Calculated properties

## gaseous HfCp2(OH)2
PBE0-D3(BJ) results
dipole moment of the molecule, μ: 1.17 D
energy of the highest-lying occupied molecular orbital: -6.63 eV
calculated H-L gap: 6.38 eV
ZPVE: 512.7 kJ/mol
S°_298: 475 J/(mol K)
wavenumber of the strongest IR-active mode in the harmonic approximation: 818 cm^-1

## amorphous TiO₂ film surface with an areal OH density of 4.1/nm², reaction Ru(tmm)(CO)3 → Ru(tmm)(CO)2* + CO (Ru(tmm)(CO)3 = tricarbonyl(trimethylenemethane)ruthenium) at a full inhibitor layer of bis(dimethylamino)dimethylsilane (bound by SiMe2(NMe2)2 + H* → SiC4H12N* + C2H7N; 2.0 per nm²), in-plane cell area 1.46 nm², pressure of the gas 10 Pa
transition-state theory on r2SCAN+rVV10 results
remark: not checked against measurements; one patch of a glass that a learned potential made; with estimated vibrations
Arrhenius activation energy E_a with the adsorbed state as initial state, T = 250 °C: 1.86 eV
log10 of the forward prefactor in s⁻¹ at 250 °C, with the adsorbed state as the initial state: 12.7
common logarithm of the forward reaction rate coefficient (per second, from the adsorbed state) at 250 °C: -5.1
decadic logarithm of the reverse reaction rate constant, k in s⁻¹, at 250 °C: 10.2
E_A (Arrhenius) for volatile product desorption at 250 °C: 0.30 eV
log10 of the pre-exponential of the product desorption step in s⁻¹ at 250 °C: 14.3

## monoclinic ZrO₂, complex of oxygen-site nitrogen and interstitial hydrogen (N_O–Hᵢ), charge 0, on the O site with 3 Zr at 2.05 to 2.16 Å, atom: Zr with 6 O at 2.09 to 2.23 Å, 1 N at 2.13 Å and 1 H at 2.39 Å, 2.1 Å from the defect
DFT (r2SCAN) results
QTAIM atomic charge of Zr in the ground state: 2.62 e
Bader charge difference Δq of Zr (defective minus pristine crystal): -0.04 e

## the gas-phase dissociation BMe2(SiCl3) → BMe(SiCl3) + CH3
B2GP-PLYP-D3(BJ)//ωB97X-D3(BJ) results
remark: not checked against measurements
ΔE_diss(0 K): 4.28 eV

## low-density amorphous InGaZnO₄ (4.75 g/cm³), O atom (bonded to 2 In and 1 Ga; 3.31 Å from the defect) at interstitial H (charge -1; as a hydroxyl; nearest metals In at 2.6 Å, Zn at 2.7 Å, In at 2.7 Å, Ga at 3.0 Å and Ga at 3.1 Å)
DFT (r2SCAN) results
remark: not checked against measurements; a learned potential made the glass; metals trap two of the electrons, and in HSE06 such forms are almost never as stable as charge +1; without the cell's charged background, about 0.2 eV higher per unit of positive charge; with the core hole its sign may differ
initial-state O 1s core-level binding energy shift relative to the O average in the defect-free film: -0.07 eV
initial-state chemical shift of the O 1s XPS binding energy from the same atom's defect-free value: -0.24 eV

## gaseous Si(SiH3)Cl2, name: dichloro(silyl)silicon
ωB97M-V//ωB97X-D3(BJ) results
adiabatic ionisation energy: 7.15 eV

## clean W(110) surface, bis(ethylcyclopentadienyl)ruthenium adsorbed on a full inhibitor layer of aniline (bound by aniline → C6H6N* + ½ H2; 2.0 per nm²), lateral cell area: 1.48 nm²
optB88-vdW//r2SCAN+rVV10 results
remark: not checked against measurements
E_ads of the molecule (negative = bound): -1.21 eV

## Ti adatom defect in free-standing monolayer WSe₂ (2H phase)
rev-vdW-DF2 results
remark: the same atoms are lower as another defect; not checked against measurements
binding energy of the free neutral atom to the sheet (positive if bound): 1.82 eV

## gas-phase dissociative electron attachment e⁻ + SiCl2(SMe2) → SiCl(SMe2) + Cl⁻
CCSD(T)//ωB97X-D3(BJ) results
remark: not checked against measurements
thermochemical threshold E_th(0 K): 0.73 eV

## interstitial V in amorphous WN, initially placed in the largest voids and relaxed, averaged over sites
PBEsol on r2SCAN geometries results
remark: not checked against measurements; a learned potential made the glass
solution energy referenced to bulk V: -1.33 eV

## amorphous In-Ga oxide (In:Ga = 3:1), O atom (bonded to 2 In and 1 Ga at 1.93 to 2.14 Å), defect-free, quenched sample 4
DFT (r2SCAN) results
remark: such values missed their lab check; a learned potential made the glass
¹⁷O quadrupole coupling constant (C_Q): 5.80 MHz
quadrupolar asymmetry: 0.28

## adlayer of NiCp on Ni(111), simulation cell of 1.32 nm² in the surface plane
rev-vdW-DF2 results
remark: not checked against measurements; lies above a mixture of thinner and denser layers in rev-vdW-DF2
average formation energy per adsorbed species at 2.3 per square nanometre, referred to solid nickel and the gases CH₄ and H₂: 5.18 eV

## the gas-phase dissociative electron attachment e⁻ + SiH3(NSi2H6) → SiH2(NSi2H6)⁻ + H
CCSD(T)//ωB97X-D3(BJ) results
remark: not checked against measurements
thermochemical threshold E_th(0 K): 2.14 eV

## Hf₀.₅Zr₀.₅O₂ in the tetragonal P42/nmc phase with 6.25% silicon substitution on the cation sublattice, in-plane lattice fixed to the polar phase's (111) plane at +2% biaxial strain, most stable orientation of this phase, one Hf₁₅Zr₁₅Si₂O₆₄ special quasirandom structure
DFT (PBEsol) results
remark: not checked against measurements; the tetragonal cell is distorted, and is tetragonal only on average
shortest pseudocubic lattice parameter: 5.042 Å
median of the three pseudocubic lattice parameters: 5.132 Å
maximum pseudocubic lattice parameter: 5.201 Å

## cyclo[CH2CH2CH2CH2CH2CH2CH2CH] adsorbed on Rh(211)
rev-vdW-DF2 results
net Bader charge of the adsorbate: -0.03 e
ΔΦ upon adsorption (1 adsorbate per 1.07 nm²): -0.77 eV
highest harmonic wavenumber of the adsorbate: 2971 cm^-1

## amorphous Si₃N₄ surface with 4.3 NH₂ nm⁻² and 4.3 NH nm⁻², reaction N-H* + Hf(OiPr)4 → N-Hf(OiPr)3* + iPrOH (Hf(OiPr)4 = tetraisopropoxohafnium) at a full inhibitor layer of acetylacetone (enol) (bound by Hacac + NH2* → C5H7O2* + NH3; 3.4 per nm²), lateral cell area: 1.16 nm²
optB88-vdW//r2SCAN+rVV10 results
remark: not checked against measurements; from a constrained structure, not a true saddle; its edge-sharing tetrahedra may be unusually reactive; one patch of a glass that a learned potential made; the slab has a lower form
transition-state energy referenced to the reactants at infinite separation: 3.99 eV
shift of the transition-state energy by the inhibitor, inhibited less uninhibited surface, each at its best site: 5.26 eV

## reaction Rh(SiH₃)(CO)(g) + e⁻ → Rh(SiH₃)⁺(g, rearranged) + CO(g) + 2e⁻
B2GP-PLYP-D3(BJ)//ωB97X-D3(BJ) results
remark: not checked against measurements
thermochemical threshold E_th(0 K): 9.79 eV

## Si–Ge bond-breaking reaction with two HF in aqueous etching of SiGe, modeled by the Si(GeH₃)(OH)₂-GeH₃ cluster, 3 additional explicit water molecules, 1 M preassociated etchant, associative pathway
ωB97M-V/C-PCM//B3LYP-D4 results
remark: this method missed its lab check; the change with temperature is unreliable; ωB97M-V's barriers for Ge and SiGe are far above those from measured etch rates
common logarithm of the transition-state theory (TST) rate per bond per second with 1 molar pre-associated etchant at 80 °C: 0.6

## Ni incorporated on the Si sublattice at the NiSi₂/3C-SiC coincidence interface (both crystals (111)-oriented and Si-terminated), one antisite atom per 1.13 nm², 9:13 coincidence of surface cells, 13.9° rotation, SiC strained by 2.9% and 2.9%
RPBE results
remark: not checked against measurements; an idealized interface, with no sites tried inside the SiC
impurity segregation energy at the most favourable site with respect to a substitutional lattice site in bulk NiSi₂ (negative = exothermic): 0.15 eV

## Ag [Fm-3m], kink in the step along [011] on the (100) surface, unreconstructed, from the vicinal (29 -5 3) surface with kinks 11.5 Å apart and terraces 10.4 Å wide
DFT (PBEsol) results
kink relaxation energy (unrelaxed minus relaxed): 29 meV
broken-bond count per kink (kinked minus straight step, neighbour cut-off 3.44 Å): 1

## zinc blende Zn0.67Mg0.33O with uncompensated vacancies on 2.08% of the O sites, zero pressure, one Zn₃₂Mg₁₆O₄₇ SQS
r2SCAN+rVV10 results
mean Bader net atomic charge on zinc: 1.23 e
mean Bader net atomic charge on magnesium: 1.73 e
mean Bader net atomic charge on oxygen: -1.42 e

## In-Ga-O in the amorphous phase (In:Ga at. ratio 1:1), O atom (bonded to 3 In and 1 Ga at 1.86 to 2.59 Å), quenched sample no. 2, free of defects
DFT (r2SCAN) results
remark: such values missed their lab check; a learned potential made the glass
¹⁷O quadrupole coupling constant (C_Q): 3.19 MHz
quadrupolar asymmetry: 0.71

## reaction 2 Ni(CH2CHCH2)Cp(g) + SiCl4(g) + 4 H2(g) → Ni2Si(s) + 2 CpH(g) + 2 CH3CHCH2(g) + 4 HCl(g)
r2SCAN+rVV10//rev-vdW-DF2 results
remark: this method missed its lab check, putting depositions too far uphill
ΔE_elec of reaction: -0.42 eV
Gibbs reaction energy at 200 °C, all gases at 1 bar each: -1.30 eV
Gibbs reaction energy at 300 °C, all gases at 1 bar each: -1.56 eV
Gibbs reaction energy at 400 °C, all gases at 1 bar each: -1.79 eV

## amorphous SiO2 with 4.1 OH per nm², reaction [C2H3O2]* + Ru(dmbd)(CO)3 → [C2H3O2]Ru(dmbd)(CO)2* + CO (Ru(dmbd)(CO)3 = tricarbonyl(2,3-dimethylbutadiene)ruthenium) at a full inhibitor layer of acetic acid (bound by AcOH + OH* → C2H3O2* + H2O; 3.4 per nm²), 1.45 nm² cell, gas at 10 Pa
transition-state theory on optB88-vdW//r2SCAN+rVV10 results
remark: not checked against measurements; an unconfirmed saddle; one patch of a glass that a learned potential made; the slab has a lower form; with estimated vibrations
Arrhenius activation energy E_a with the adsorbed state as initial state, T = 250 °C: 1.59 eV
common logarithm of the forward reaction rate coefficient (per second, from the adsorbed state) at 250 °C: -1.2
decadic logarithm of the reverse reaction rate constant, k in s⁻¹, at 250 °C: 9.0
log10 of the reactive sticking coefficient at 250 °C: -11.5